{"formula": "H-covered 4H-SiC(11-20)", "case": "neutral P atom on C's site, 1.07 nm² cell", "xc": "r2SCAN+rVV10", "mean length of the P atom's bonds to the host (in the top atomic layer) [Å]": 2.27, "mean length of the P atom's bonds to the host (in the second atomic layer) [Å]": 2.22, "mean length of the P atom's bonds to the host (in the third atomic layer) [Å]": 2.17, "mean length of the P atom's bonds to the host (in the fourth atomic layer) [Å]": 2.17, "mean length of the P atom's bonds to the host (in the fifth atomic layer) [Å]": 2.17, "mean length of the P atom's bonds to the host (in the top atomic layer, without that site's H) [Å]": 2.22}
{"formula": "clean diamond(001)-2×1", "case": "neutral P atom on C's site, 1.01 nm² cell", "xc": "r2SCAN+rVV10", "remark": "a carrier lies partly on the slab's underside; a structure isn't fully relaxed; its electronic state is in doubt; the reference's carrier lies at the surface, so it depends on that one's depth", "mean length of the P atom's bonds to the host (in the second atomic layer) [Å]": 1.74}